First-principles data

When CoNi₄ [I4/mmm] (same cell size and shape as RhNi₄) is calculated with hybrid DFT (HSE06), the calculated band gap is 0.00 eV.